Computed values

the study of adsorption in HSE06+D4 (starting from r2SCAN's structures) gives the (001) surface of BaRu2B2 (I4/mmm) a ΔE_ads of H (HSE06-D4) of -0.14 eV.
the study of adsorption in HSE06+D4 (starting from r2SCAN's structures) predicts that the (011) surface of Ti4V3Mn5 (Amm2) (remark: on one of two sides that nearly tie) has a ΔE_ads of H (HSE06-D4) of -1.08 eV.
the study of adsorption in HSE06+D4 (starting from r2SCAN's structures) predicts that the (001) face of PbZrO₄ (I4₁/a, no. 88) has a ΔE_ads of H (HSE06-D4) of -1.58 eV.
the study of adsorption in HSE06+D4 (starting from r2SCAN's structures) gives the (001) face of ZrS (P4/nmm, no. 129) a ΔE_ads of H (HSE06-D4) of 0.17 eV.
the study of adsorption in HSE06+D4 (starting from r2SCAN's structures) gives the (001) surface of CsZn4As3 (P4/mmm) (remark: at this coverage) a ΔE_ads of H (HSE06-D4) of 1.59 eV and a hydrogen adsorption energy minus CO adsorption energy from HSE06 with the D4 dispersion correction of 1.82 eV.
the study of adsorption in HSE06+D4 (starting from r2SCAN's structures) predicts that the (001) surface of ZrGeSb (P4/nmm) has a ΔE_ads of H (HSE06-D4) of -0.23 eV, an OH adsorption energy (HSE06+D4) of 0.11 eV and a hydrogen adsorption energy minus OH adsorption energy from HSE06 with the D4 dispersion correction of -0.34 eV.
the study of adsorption in HSE06+D4 (starting from r2SCAN's structures) predicts that the (110) face of Hf₅Rh₃ (P4/mmm, no. 123) has a ΔE_ads of H (HSE06-D4) of -1.07 eV.
the study of adsorption in HSE06+D4 (starting from r2SCAN's structures) gives the (112̄2) face of Nb₅Ge₃C (P6₃/mcm, no. 193) a ΔE_ads of H (HSE06-D4) of -1.09 eV, a ΔE_ads of N (HSE06-D4) of -1.78 eV and an E_ads(H) − E_ads(N) (HSE06+D4) of 0.69 eV.
the study of adsorption in HSE06+D4 (starting from r2SCAN's structures) predicts that the (110) face of WTe₃O₁₂ (P1̄, no. 2) has a ΔE_ads of H (HSE06-D4) of -2.42 eV.
the study of adsorption in HSE06+D4 (starting from r2SCAN+rVV10's structures) gives the (0001) face of BaPb₃O₄ (P3̄m1, no. 164) (remark: at this coverage) a ΔE_ads of H (HSE06-D4) of -0.38 eV.
the study of adsorption in HSE06+D4 (starting from r2SCAN+rVV10's structures) gives the (010) face of Ag₂GeS₃ (Cmc2₁, no. 36) (slab: large) a ΔE_ads of H (HSE06-D4) of 0.32 eV.
the study of adsorption in HSE06+D4 (starting from r2SCAN's structures) gives the (101) face of TbIrGa₃ (Pnma, no. 62) a ΔE_ads of H (HSE06-D4) of -0.56 eV, a ΔE_ads of S (HSE06-D4) of -2.679 eV and an E_ads(H) − E_ads(S) (HSE06+D4) of 2.11 eV.
the study of adsorption in HSE06+D4 (starting from r2SCAN's structures) predicts that the (101̄0) face of InSiS₃ (P3̄1m, no. 162) (slab: large) has a ΔE_ads of H (HSE06-D4) of 0.30 eV.
the study of adsorption in HSE06+D4 (starting from r2SCAN's structures) gives the (110) face of Pr₂Sn₂O₇ (Fd3̄m, no. 227) a ΔE_ads of H (HSE06-D4) of -1.441 eV.
the study of adsorption in HSE06+D4 (starting from r2SCAN's structures) predicts that the (131) face of HfCrB₄ (Cmmm, no. 65) has a ΔE_ads of H (HSE06-D4) of -1.19 eV.
the study of adsorption in HSE06+D4 (starting from r2SCAN's structures) predicts that the (201) face of Ho₂Pd₂Pb (P4/mbm, no. 127) has a ΔE_ads of H (HSE06-D4) of -0.70 eV, a ΔE_ads of N (HSE06-D4) of -0.35 eV and an E_ads(H) − E_ads(N) (HSE06+D4) of -0.35 eV.